Computed values

wurtzite AlN in P63mc, +3% uniaxial strain along [11-20]; mBJ; CBM effective mass 0.33 mₑ